a free-standing (0001) film of 6 cation layers cut from wurtzite (P63mc) GaN, 2×2 cell, with 1 × (F⁻ added on the positive face and H⁺ added on the negative face) per 35 Å² cell by r2SCAN+rVV10 (remark: not checked against measurements; the relaxation didn't fully converge; without spin, though a triplet is lower in r2SCAN+rVV10; it may have no barrier to the lower form; only metastable) → d_1,2 (cation layers numbered from the P+ surface) 2.566 angstrom, d_2,3 (cation layers numbered from the P+ surface) 2.586 angstrom, d_3,4 (cation layers numbered from the P+ surface) 2.581 angstrom, d_4,5 (cation layers numbered from the P+ surface) 2.584 angstrom, d_5,6 (cation layers numbered from the P+ surface) 2.595 angstrom